First-principles data

At the LDA level, the LaYAgZn(110) surface in F-43m (15.5 Å slab) (remark: doubtful: it includes the strain energy of another functional's geometry) shows a surface energy of 1.02 J/m2. According to rev-vdW-DF2, the (010) surface of YNiGa in Pnma (4.2 Å film) (remark: doubtful: it includes the strain energy of another functional's geometry) has a surface energy of 1.55 J/m2. According to optB86b-vdW, the Y5InTe4(100) surface in I4/m (9.6 Å slab) (remark: doubtful: it includes the strain energy of another functional's geometry) has a surface energy of 0.92 J/m2. According to SOGGA, the Ba4SSe3(11-20) surface in R-3m (11.5 Å slab) (remark: doubtful: it includes the strain energy of another functional's geometry) has a surface energy of 0.68 J/m2. According to LDA, the (110) surface of Y3Ru2Zn in P4/mmm (9.6 Å film) (remark: doubtful: it includes the strain energy of another functional's geometry) has a surface energy of 1.55 J/m2. At the optB88-vdW level, the Ti2Ir3Sn2(11-20) surface in R3m (11.0 Å slab) (remark: doubtful: it includes the strain energy of another functional's geometry) shows a surface energy of 1.33 J/m2. At the r2SCAN+SOC level, the BaAgSi(100) surface in Immm (8.9 Å slab) (remark: doubtful: it includes the strain energy of another functional's geometry) shows a surface energy of 0.76 J/m2. At the PBEsol level, the TaWMo2(110) surface in P4/mmm (6.7 Å slab) shows a surface energy of 3.34 J/m2. According to PBEsol, the Ca3Ir2B(110) surface in C2/c (12.2 Å slab) has a surface energy of 1.00 J/m2. At the GAM level, the Tl2SeBr6(101) surface in I4/m (17.7 Å slab) (remark: doubtful: it includes the strain energy of another functional's geometry) shows a surface energy of 0.06 J/m2. At the PET-MAD-S 1.6 (machine-learned potential) level, the IrSb(11-20) surface in P6_3/mmc (8.0 Å slab) shows a surface energy of 1.19 J/m2. At the vdW-DF3-opt1 level, the Ti3AuAl2(110) surface in P4/mmm (8.0 Å slab) (remark: doubtful: it includes the strain energy of another functional's geometry) shows a surface energy of 1.91 J/m2.